{"compound": "a-SiO2 slab with 4.1 surface OH per nm²", "system": "reaction O-H* + benzaldehyde → O-(benzaldehyde·H)*, 1.45 nm² cell, gas at 10 Pa", "method": "transition-state theory on r2SCAN+rVV10", "remark": "this method missed its lab check on sticking probabilities; one patch of a glass that a learned potential made; the product can fall back, so it assumes a further step that takes 1 s; the slab has a lower form", "log10 of the net rate per site in s⁻¹, ignoring competing reactions (150 °C)": -6.3, "log10 of the net rate per site in s⁻¹, ignoring competing reactions (250 °C)": -7.5, "log10 of the net rate per site in s⁻¹, ignoring competing reactions (350 °C)": -8.7, "log10 of the net rate per site in s⁻¹, ignoring competing reactions (450 °C)": -9.6}
{"compound": "HfO2 (amorphous, bare surface)", "system": "reaction aniline → NHPh* + H* (by N-H scission), 1.19 nm² cell, gas at 10 Pa", "method": "transition-state theory on r2SCAN+rVV10", "remark": "this method missed its lab check on sticking probabilities; one patch of a glass that a learned potential made; the product can fall back, so it assumes a further step that takes 1 s", "log10 of the net rate per site in s⁻¹, ignoring competing reactions (150 °C)": -0.1, "log10 of the net rate per site in s⁻¹, ignoring competing reactions (250 °C)": 0.0, "log10 of the net rate per site in s⁻¹, ignoring competing reactions (350 °C)": 0.1, "log10 of the net rate per site in s⁻¹, ignoring competing reactions (450 °C)": -0.1}